formula, space group, case, theory, surface energy [J/m²]
FeCu, "R3̄m, rhombohedral", "(112̄0) facet, t_film = 8.7 Å", CHGNet 0.3.0 (machine-learned potential), 1.4
WC-type niobium(III) nitride, "P6̄m2, hexagonal", "(112̄0) facet, t_film = 8.9 Å", MACE-MPA-0 (machine-learned potential), 2.4